Simulation summary

Al6ZrSc2 (P6/mmm), Ti_Zr defect, 1 out of 6 by r²SCAN → density of states within about 0.4 eV of the Fermi energy 0.362 states/eV per atom
BaPo (Fm-3m), (110) surface, 7.5 Å film by SCAN+rVV10 → IP 3.68 eV
TiBa2Se4, thin film exposing the (100) face, thickness: approx. 7 Å, indexing: ordered cell, substitution: S for outermost Se by HISS → computed band gap 0.79 eV
Y4LaP5 (Immm), (100) surface plane, slab thickness = 8.0 Å by r²SCAN → electron affinity χ 3.59 eV